Calculated properties

Calculations on monoclinic Ge₂O₇SnZn in C2 with vdW-DF-C09 yield a formation energy of -1.65 eV per atom.

Calculations on orthorhombic Al₃As₂Sb in Imm2 (+1.6% uniaxial deformation along [100]) with LDA yield a lowest optical phonon at the zone centre (negative if imaginary) of 76.94 cm⁻¹.

Calculations on HfZrTi2O8 in P422 with GGA-PBE (remark: doubtful: it includes the strain energy of another functional's geometry) yield a formation energy of -3.39 eV per atom.

Calculations on kyanite (Al2SiO5) in P-1 (+1.5% uniaxial strain along [001]) with GGA-PBEsol yield a mean electron effective mass of 0.40 electron masses.